Calculated properties

Formula  Symmetry  Method  Birefringence at 193 nm on HSE06's bands  Refractive index at 193 nm on HSE06's bands
magnesium metaborate  C2/c, monoclinic  HSE06  0.030  1.75
spinel CdCr2O4  Fd-3m  HSE06  0.000  2.52
Ba2AmZrO6  P4/mmm  HSE06  0.019  2.51
BiGaO3  Pcca  HSE06  0.449  2.56
zinc molybdenum oxide (ZnMo<sub>2</sub>O<sub>7</sub>)  P2<sub>1</sub>, monoclinic  HSE06  0.462  2.16
rubidium manganese fluoride (Rb<sub>3</sub>MnF<sub>7</sub>)  P4/mbm, tetragonal  HSE06  0.038  1.95
lead zirconium oxide (PbZr<sub>2</sub>O<sub>6</sub>)  P-31m, trigonal  HSE06  0.429  2.49
magnesium chromate  Cmcm, orthorhombic  HSE06  0.222  2.24
CuCrF6  R-3  HSE06  0.069  1.52
Sr3Al2O6  I4/mmm  HSE06  0.048  2.02
cesium gadolinium selenide (CsGdSe<sub>4</sub>)  P4/nbm, tetragonal  HSE06  0.551  2.09
rubidium lithium chromium oxide (RbLiCrO<sub>4</sub>)  P31c, trigonal  HSE06  0.008  2.10
sodium manganese fluoride (NaMnF<sub>4</sub>)  P2<sub>1</sub>/c, monoclinic  HSE06  0.280  1.67
gadolinium bismuth vanadium oxide (GdBiV<sub>2</sub>O<sub>8</sub>)  I-4m2, tetragonal  HSE06  0.029  2.44
Sr2GeO4  Fd-3m  HSE06  0.000  2.10
NaBa3RuO6  R-3c  HSE06  0.116  2.23
MnO2  I4/m  HSE06  0.502  1.91
beta-potassium chromate(VI)  -  HSE06  0.081  2.16
SnGe<sub>2</sub>O<sub>6</sub>  C2/c, monoclinic  HSE06  0.101  1.95
magnesium cadmium oxide (MgCdO<sub>2</sub>)  R-3m, rhombohedral  HSE06  0.106  2.10
potassium thallium molybdenum fluoride (KTl<sub>2</sub>MoF<sub>6</sub>)  Fm-3m, cubic  HSE06  0.000  2.17
CsCuO  Cmcm  HSE06  0.310  1.58
strontium hafnium oxide (Sr<sub>6</sub>HfO<sub>8</sub>)  Fm-3m, cubic  HSE06  0.000  2.09